InGaZnO4 in the amorphous phase, In atom (bonded to 4 O and 1 H; to 5 O without the defect; 2.01 Å from the defect) at an O vacancy holding one H (charge +1; as H on metal; the missing O was bonded to 1 In and 2 Zn; nearest metals Zn at 2.0 Å, In at 2.1 Å, Zn at 2.3 Å, Ga at 2.8 Å and Ga at 3.0 Å) by LAK on r²SCAN geometries (remark: such values missed their lab check, which had only other elements; a learned potential made the glass) -> C_Q (e²qQ/h) of ¹¹⁵In -168 MHz